With PBEsol+D3(BJ), we obtain for γ-Si3N4 in Fd-3m (+1% biaxial strain in the (001) plane) a calculated band gap of 3.08 eV. When unstrained Si3N4 (c (cubic), Fd-3m) is measured, the band gap is 4.8 eV.